DFT results

Within r²SCAN, an O vacancy with added 2 H near the interface of orthorhombic HfO2(100) on amorphous SiO2 (0.7 Å into the orthorhombic HfO2 from interface 1) (remark: one site in one model; shallow levels aren't counted; the passivant doesn't stay bonded at the defect; a charge that is stable in HSE06 wasn't tried in r2SCAN; its depth differs with its charge) is found to have a stable charge with the Fermi level at the VBM of orthorhombic HfO2 of 4 e and a stable charge with the Fermi level at the CBM of orthorhombic HfO2 of 0.00 e.